[rev-vdW-DF2 on r²SCAN+rVV10 geometries] amorphous SiO2 of ordinary density, built by bond switching, one H2 molecule, at one cell's bottleneck, in a ring of 9 Si and 9 O atoms, centred 2.13 Å from the nearest atom of the undisturbed glass, closest contact H to O 2.24 Å (remark: the same calculation in r2SCAN+rVV10 missed its lab check on average over such films; the glass is a bond-switching model): barrier to permeation (highest point of the easiest path through the glass, relative to the free gas) = 0.45 eV, barrier to diffusion (highest point of the easiest path through the glass, relative to the lowest site) = 0.57 eV
[rev-vdW-DF2 on r²SCAN+rVV10 geometries] porous organosilicate glass (SiCOH) with two methyl groups to three Si (modelled as Si27C18O45H54), one NH3 molecule, at one cell's bottleneck, centred 2.45 Å from the nearest atom of the undisturbed glass, closest contact H to H 2.29 Å (remark: not checked against measurements; the glass is a bond-switching model; the top is approximate, as no saddle converged): barrier to permeation (highest point of the easiest path through the glass, relative to the free gas) = -0.22 eV, barrier to diffusion (highest point of the easiest path through the glass, relative to the lowest site) = 0.21 eV